DFT results

* HfTaSi2 [Cmmm, orthorhombic]: PBEsol (remark: doubtful: it includes the strain energy of another functional's geometry) formation energy -0.41 eV/atom
* PdPtGeSi [P4mm, tetragonal]: AM05 (remark: doubtful: it includes the strain energy of another functional's geometry) formation energy -0.53 eV/atom
* HfZr2N3 [P-3m1, trigonal]: TPSS formation energy -1.86 eV/atom
* Y3O4Cl [P4/mmm, tetragonal]: PBE (remark: doubtful: it includes the strain energy of another functional's geometry) formation energy -3.26 eV/atom
* Ca4AsI5 [I4/mmm, tetragonal]: revPBE+D3(BJ) (remark: doubtful: it includes the strain energy of another functional's geometry) formation energy -1.73 eV/atom
* ScAl2GaO6 [R3, rhombohedral]: MACE-MPA-0 (machine-learned potential) formation energy -2.95 eV/atom
* HfZrTi2O8 [Pm]: RPBE (remark: doubtful: it includes the strain energy of another functional's geometry) formation energy -3.06 eV/atom
* ScTaZnAs [Pmmn]: r²SCAN formation energy -0.41 eV/atom
* AlW3 [R-3m, rhombohedral]: PBE (remark: doubtful: it includes the strain energy of another functional's geometry) formation energy 0.18 eV/atom
* HfTeF2 [P4/mmm, tetragonal]: TPSS formation energy -2.47 eV/atom
* Fe3Pt2 [P4/mmm, tetragonal]: SevenNet-l3i5 (machine-learned potential) formation energy -0.22 eV/atom
* CdZn7S6Te2 [P3m1, trigonal]: PBEsol formation energy -0.63 eV/atom